When Cd2HgSeTe2 (I-4m2) is calculated with r²SCAN, the elastic constant C33 is 53.18 GPa, the elastic constant C44 is 20.45 GPa, the Poisson's ratio (Hill average) is 0.352, the longitudinal speed of sound in a polycrystal is 3.146 km/s, the transverse speed of sound in a polycrystal is 1.504 km/s and the elastic Debye temperature is 156.9 K.